Calculated properties

crystal, space group, system, functional, electron affinity [eV]
Cs2FeF6, P-3m1, "(11-20) surface, 6.1 Å film", DFT-PBEsol, 4.79
In2Al2PSb3 (010) surface, Cm, 4.4 Å film, DFT-r2SCAN, 3.58